Calculated properties

- ordered Hf0.5Zr0.5O2 in Pc, No. 7, defect pair of substitutional Mg on the Hf site and substitutional N on the O site, polar orthorhombic phase, Hf and Zr in alternate (001) planes, charge +2, spin 1/2, on the O site with 2 Hf and 1 Zr at a mean 2.11 Å, about C1 symmetry, nucleus: O with 2 Hf at 2.10 to 2.36 Å and 2 Zr at 2.22 Å, 3.64 Å from the atom with the most spin: DD-PBE0 on HSE06 geometries ¹⁷O A_iso -2.62 MHz, A_dip(¹⁷O) (A∥ = A_iso + 2A_dip) -1.31 MHz, electric quadrupole interaction constant eQV_zz/h of O-17 0.92 MHz, N↑ − N↓ in the atom's Voronoi cell 0.007 electrons
- monoclinic HfO2, substitutional Rh on the Hf site, charge +2, spin 3/2, about C1 symmetry, nucleus: O with 3 Hf at 2.05 to 2.12 Å, 5.18 Å from the atom with the most spin: PBEsol on HSE06 geometries (remark: a lower, rearranged state exists) ¹⁷O A_iso -2.31 MHz, A_dip(¹⁷O) (A∥ = A_iso + 2A_dip) -5.16 MHz, N↑ − N↓ in the atom's Voronoi cell 0.103 electrons
- hexagonal GeO2, substitutional Y on the Ge site, charge 0, spin 1/2, about C1 symmetry, nucleus: O with 1 Ge at 1.70 Å and 1 Y at 2.08 Å, 2.87 Å from the atom with the most spin: DFT-HSE06 (remark: a lower, rearranged state exists) ¹⁷O A_iso -10.2 MHz, A_dip(¹⁷O) (A∥ = A_iso + 2A_dip) -8.26 MHz, electric quadrupole interaction constant eQV_zz/h of O-17 -5.80 MHz, η 0.19, N↑ − N↓ in the atom's Voronoi cell 0.047 electrons, net s-electron spin within the atom's projector augmented-wave sphere 0.002 electrons
- theta-Al2O3, substitutional Mg on the Al site, charge +1, spin 1, on the Al site with 6 O at a mean 1.93 Å, about Cs symmetry, nucleus: O with 3 Al at 1.77 to 1.87 Å, 2.62 Å from the atom with the most spin, mean of 2 alike: r²SCAN on HSE06 geometries (remark: in a test radical the isotropic part was over 25% off the all-electron value) ¹⁷O A_iso -6.89 MHz, A_dip(¹⁷O) (A∥ = A_iso + 2A_dip) -6.54 MHz